Simulation summary

At the r2SCAN shifted to the HSE06 gap level, RaAu2O4 (No. 88) shows a real part of the refractive index at 589 nm with the electric field perpendicular to c of 2.34 and a RI at 589 nm (along c) of 2.61.

According to r2SCAN shifted to the HSE06 gap, RaFe2S4 (No. 87) has a real part of the refractive index at 589 nm with the electric field perpendicular to c of 2.74 and a RI at 589 nm (along c) of 3.14.

According to r2SCAN shifted to the HSE06 gap, Y2MgPtO6 (No. 146) has a real part of the refractive index at 589 nm with the electric field perpendicular to c of 2.17 and a RI at 589 nm (along c) of 2.12.

According to r2SCAN shifted to the HSE06 gap, NaZnSiO3(OH) (No. 19) has a refractive index for 589 nm light polarised parallel to the a-axis of 1.59, a b-axis refractive index at 589 nm of 1.61 and a RI at 589 nm (along c) of 1.60.